Q: What does r2SCAN+rVV10 give for the reaction Ru(tmm)(CO)3 → C7H5O3Ru* + H* (by C-H scission; Ru(tmm)(CO)3 = tricarbonyl(trimethylenemethane)ruthenium) on clean (110) surface of tungsten (1.13 nm² cell) (remark: not checked against measurements)?
A: The ΔE$_r$ for forming the adsorbed products from the non-interacting reactants is -6.82 eV.

Q: What does ωB97M-V//r2SCAN+rVV10 give for the reaction O-[C4H12NSi]* + Ti(NMe2)4 → O-Ti(NMe2)3* + [C4H12NSi]NMe2 (Ti(NMe2)4 = tetrakis(dimethylamido)titanium) at a full inhibitor layer of bis(dimethylamino)dimethylsilane (bound by SiMe2(NMe2)2 + H* → SiC4H12N* + C2H7N; 2.1 per nm²), less one molecule per cell, on a-SiO$_2$ with a surface OH coverage of 4.1 per nm² (1.45 nm² cell) (remark: not checked against measurements; one patch of a glass that a learned potential made; the reference layer relaxed to a lower form; the slab has a lower form)?
A: The ΔE$_r$ for forming the adsorbed products from the non-interacting reactants is -0.21 eV and the ΔE$_{rxn}$ (separated reactants → separated products) is -0.29 eV.

Task: estimate the rev-vdW-DF2//r2SCAN+rVV10 result for the reaction OH* + OctPO3H2 → C8H18O3P* + H2O (OctPO3H2 = octylphosphonic acid) on a-Al$_2$O$_3$ with a surface OH coverage of 7.2 per nm² (2.22 nm² cell) (remark: not checked against measurements; one patch of a glass that a learned potential made; the path is probably at a poor site; the slab has a lower form).
Answer: overall reaction energy, separated reactants to separated products (annealed surface) -1.17 eV

Task: estimate the r2SCAN+rVV10//rev-vdW-DF2 result for the reaction Co(CH3N(CH3)CH2CHN(CH3)CH3)Cl* → Co(CH3N(CH3)CH2CHN(CH3)CH3)* + Cl* on Co(0001) (remark: this method puts whole depositions too far uphill).
Answer: ΔE$_{rxn}$ (species adsorbed separately) -0.12 eV

Q: What does RPBE//rev-vdW-DF2 give for CH$_3$CH$_2$NHCH$_3$* → CH$_3$CHNHCH$_3$* + H* on Ir(111) (remark: not checked against measurements)?
A: The ΔE$_{rxn}$ (species adsorbed separately) is -0.20 eV.

Task: estimate the PBE0-D3(BJ) on r2SCAN+rVV10 geometries result for the reaction Si-O + HBr → Si-Br + H-O of one molecule with one Si-O bond in amorphous porous organosilicate (SiCOH) with a 2:3 molar ratio of methyl groups to silicon (Si$_{27}$C$_{18}$O$_{45}$H$_{54}$ structural model) (mean over 3 typical bonds) (remark: the same calculation in r2SCAN+rVV10 missed its lab check on reaction energies; the glass is a bond-switching model).
Answer: E(product) − E(empty glass) − E(free molecule) 0.27 eV

Q: What does RPBE//r2SCAN+rVV10 give for the etch step H(g) → H (on the site's own Si), with the surface's Si-Si (the named bond) parted, which frees SiH2(OH)2 (the first reaction of H• near the Si-Si back bond of (*Si)SiH(OH)2) on Si(111) with one H on each top Si atom (1.15 nm² cell) (remark: not checked against measurements; its electronic state is in doubt)?
A: The ΔE from the separated reactants to the product is -1.26 eV.

Task: estimate the rev-vdW-DF2 result for the dissociation of adsorbed HF into adsorbed F and H on Si-terminated NiSi$_2$(111) (remark: not checked against measurements).
Answer: ΔE$_{rxn}$ (species adsorbed separately) -1.61 eV

Q: What does HSE06-D3(BJ)//r2SCAN+rVV10 give for the reaction Mo(cht)(CO)3 → Mo(cht)(CO)2* + CO (Mo(cht)(CO)3 = tricarbonyl(cycloheptatriene)molybdenum) on β-Si$_3$N$_4$(0001) with 6.0 × 10¹⁴ cm⁻² OH and 6.0 × 10¹⁴ cm⁻² NH (1.50 nm² cell) (remark: not checked against measurements; the slab has a lower form)?
A: The ΔE$_r$ for forming the adsorbed products from the non-interacting reactants is 0.28 eV, the ΔE$_{rxn}$ (separated reactants → separated products) is 0.48 eV and the energy of desorption of the volatile product is 0.20 eV.

Task: estimate the r2SCAN+rVV10//rev-vdW-DF2 result for CH$_3$CHCH$_2$* → CH$_3$CHCH* + H* on Rh(111) (remark: not checked against measurements; the slab's lower magnetic state isn't used).
Answer: ΔE$_{rxn}$ (species adsorbed separately) -0.22 eV

Task: estimate the rev-vdW-DF2//r2SCAN+rVV10 result for the reaction C2H5S* + H2 → C2H6S + H* at a full inhibitor layer of diethyl sulfide (bound by Et2S → C2H5S* + C2H5*; 2.6 per nm²) on clean (110) surface of molybdenum (1.54 nm² cell) (remark: r2SCAN+rVV10 missed its lab check on layers' densities and losses; the reference surface relaxed to a lower form).
Answer: ΔE$_r$ for forming the adsorbed products from the non-interacting reactants 0.37 eV, ΔE$_{rxn}$ (separated reactants → separated products) 1.80 eV and energy of desorption of the volatile product 1.43 eV

Task: estimate the optB88-vdW//rev-vdW-DF2 result for CH$_2$CC* → CHCC* + H* on Ru(10$\bar{1}$5) (remark: not checked against measurements).
Answer: ΔE$_{rxn}$ (species adsorbed separately) 0.21 eV

Task: estimate the optB88-vdW//rev-vdW-DF2 result for the reaction Cu(acac)* + O* → Cu* + CH3C(O)2CHC(CH3)O* on Cu(111) (acac: acetylacetonate) (remark: this method puts whole depositions too far uphill).
Answer: ΔE$_{rxn}$ (species adsorbed separately) 0.87 eV

Task: estimate the optB88-vdW//rev-vdW-DF2 result for the reaction Ti(CH3)* → Ti* + CH3* on Si-terminated C49-TiSi2(021) (axes a < c < b) (remark: this method puts whole depositions too far uphill).
Answer: ΔE$_{rxn}$ (species adsorbed separately) -0.32 eV

Q: What does RPBE//rev-vdW-DF2 give for Si$_2$Cl$_6$* dissociation to SiCl$_2$SiCl$_3$* + Cl* on the CoSi(100) surface exposing both Co and Si (remark: not checked against measurements; an adsorbate has partly split)?
A: The ΔE$_{rxn}$ (species adsorbed separately) is -0.86 eV.

Task: estimate the optB88-vdW//r2SCAN+rVV10 result for the reaction [C4H9S]* + HfCl4 → Cl* + [C4H9S]HfCl3 at a full inhibitor layer of butanethiol (bound by BuSH → C4H9S* + ½ H2; 5.6 per nm²) on clean TiN (100) facet (1.78 nm² cell) (remark: not checked against measurements; in the adsorbed product the ligand only bridges to the surface; other bonds change too; the reference layer relaxed to a lower form).
Answer: ΔE$_r$ for forming the adsorbed products from the non-interacting reactants 0.32 eV